Calculations on GaAlBi2 [I-42d] with GGA-PBEsol yield a bulk modulus B_0 of 42 GPa. With MACE-MPA-0 (machine-learned potential), we obtain for orthorhombic ordered Sn₁.₅Ge₀.₅C [Imm2, no. 44] a lowest zone-centre optic mode frequency (negative when imaginary) of 79.53 cm⁻¹.